We ran revPBE on nickel monosulfide in Fm-3m, No. 225 (biaxially strained by +1% in the (001) plane) and found that its DOS at E<sub>F</sub> is 0.751 states/eV per atom, its Fermi-surface average of v<sub>F</sub> is 6.238 10⁵ m/s, its strain energy E<sub>s</sub> is 2.111 meV atom⁻¹ and its mean biaxial stress (tension positive) is 2.313 GPa.

We ran PBEsol on silver indium telluride in P3m1, No. 156 and found that its DOS at E<sub>F</sub> is 0.164 states/eV per atom and its Fermi-surface average of v<sub>F</sub> is 2.330 10⁵ m/s.